{"compound": "TiSi", "space_group": "Pnma", "system": "antisite disorder, long-range order parameter 0.50, where 1 is ordered and 0 random, begun with parallel moments", "method": "DFT-PBEsol", "remark": "the lattice partly rebuilt itself on relaxing; a cell changed shape, which a film might not allow; relaxed without spin", "shortest Si–Si distance [Å]": 2.24, "shortest Si–Ti distance [Å]": 2.39, "shortest Ti–Ti distance [Å]": 2.46}